Simulation summary

With r²SCAN, we obtain for MgCdSe2 (R3m) (-2.4% uniaxial strain along [0001]) a computed smallest direct gap of 1.908 eV.

With GGA-PBEsol, we obtain for orthorhombic Sr2Ru4SiGe3 (Amm2) (remark: doubtful: it relaxed to a cell whose proportions differ from the given one's by over 8%) a density of states within about 0.4 eV of the Fermi level of 0.493 states/eV per atom, a shear modulus (Hill average) of 58.91 GPa, a Young's modulus (Hill average) of 145.4 GPa, a highest zone-centre vibration of the computed cell of 396.5 cm⁻¹, an energy of mixing from SrRu2Ge2 and SrRu2Si2 in the I4/mmm structure of -3.442 meV/atom and a Poisson's ratio (Hill average) of 0.234.

With optB88-vdW, we obtain for rhombohedral GeIn2Te4 (R3m) a density of states within about 0.2 eV of the Fermi level of 0.242 states/eV per atom.

With r2SCAN+rVV10, we obtain for monoclinic SrPb2O2Cl2 (C2/m) an energy of formation of -1.96 eV per atom.

Calculations on cubic Ca3AlO (Pm-3m) (-1% uniaxial strain parallel to [110]) with SOGGA yield a density of states within about 0.2 eV of the Fermi level of 0.699 states/eV per atom.

Calculations on tetragonal BeLiVO4 (I-4) with r2SCAN-L yield a volume of 11.0 Å³ per atom.

Calculations on orthorhombic ScV2N (Cmmm) with LDA yield a density of states within about 0.2 eV of the Fermi level of 0.922 states/eV per atom and a mean Fermi velocity of 2.204 10⁵ m/s.

Calculations on Si4C3Ge (P-43m) (+1.5% biaxial strain in the (001) plane) with GGA-PBEsol yield a computed band gap of 0.00 eV.

With HSE, we obtain for monoclinic Lu2HfO5 (C2/c) (remark: without LO-TO splitting) a top optical phonon of 722 cm⁻¹.

Calculations on tetragonal Mg4PtCu (I422) with HSE (remark: without LO-TO splitting) yield a top optical phonon of 273 cm⁻¹.

With GGA-PBEsol, we obtain for monoclinic Cu4SiGeTe6 (Cm) a volume of 25.8 Å³ per atom.

Calculations on orthorhombic SbNbO4 (Cmc21) (biaxially strained by +0.8% in the (001) plane) with HSE (remark: without LO-TO splitting) yield a top optical phonon of 905 cm⁻¹.

Calculations on Be2Zn3CdSe2Te4 (C2) (+2% uniaxial strain along [100], other dimensions held) with optB88-vdW+U yield a computed smallest direct gap of 1.242 eV.

With r²SCAN, we obtain for cubic Rb2PdAuF6 (Fm-3m) an energy of formation of -1.95 eV per atom.

With GGA-PBEsol, we obtain for monoclinic GeSSe (Cc) a static permittivity of 10.4.

Calculations on Ca2HfS4 (I4/mmm) with HSE yield a volume of 24.3 Å³ per atom.

Calculations on monoclinic In2ZrF6 (C2/m) (-1% uniaxial strain parallel to [100]) with r²SCAN (remark: without LO-TO splitting) yield a top optical phonon of 580 cm⁻¹.

With GGA-PBEsol, we obtain for tetragonal LaSc4 (I4/mmm) (-1.2% uniaxial strain parallel to [001]) (remark: without LO-TO splitting) a top optical phonon of 205 cm⁻¹.

Calculations on half-Heusler CuMgSb with r²SCAN yield a highest zone-centre vibration of the computed cell of 231.3 cm⁻¹.

Calculations on rhombohedral Mn3Pt (R-3m) with HSE yield a density of states within about 0.4 eV of the Fermi level of 0.321 states/eV per atom, a spin polarisation near the Fermi level of -23.29 % and a largest spin moment on one atom of 3.828 μB. In experiments on Mn3Pt (phase not stated), the ordered moment is 3 μB (for Mn, triangular structure, neutron diffraction).

With MVS, we obtain for gamma-CsPbI3 (Pnma) a computed band gap of 3.26 eV.

Calculations on orthorhombic Ge2N2O (Cmc21) (biaxially strained by -0.8% in the (001) plane) with r²SCAN yield a static permittivity of 7.1.

Calculations on LiAlI4 (I-4) with DD-r2SCANH yield a computed band gap of 5.98 eV.

With r²SCAN, we obtain for monoclinic RbKSe5 (Cm) a bulk modulus of 19 GPa.